{"formula": "Ge(100)-(2×1), with one SH and one H on each dimer, and every SH on the same side of the row", "case": "surface S atom (bonded to H and Ge, and to Al of the adsorbate; 0.2 Å below the adsorbate-free surface's top heavy atom) beside the adsorbed product of the step S-H* + AlMe3 → S-AlMe2* + CH4, coverage 0.78 per nm²", "xc": "r²SCAN+rVV10", "remark": "the product may have lower forms", "d(S–H) [Å]": 1.35, "d(S–Ge) [Å]": 2.32, "interatomic distance of the S-Al bond (substrate to adsorbate) [Å]": 2.50}
{"formula": "pristine Co(0001)", "case": "S atom (bonded to H and C, and to 2 Co of the surface) of intact adsorbed BuSH, adsorbed at an areal density of 1.19/nm²", "xc": "r²SCAN+rVV10", "remark": "at best metastable, as a reacted form is lower", "d(S–H) [Å]": 1.36, "d(S–C) [Å]": 1.85, "min. S-Co bond length (to surface) [Å]": 2.19, "longest S–Co bond length to the surface [Å]": 2.23, "height z (z = 0 at the top heavy atom of the adsorbate-free surface) [Å]": 1.9}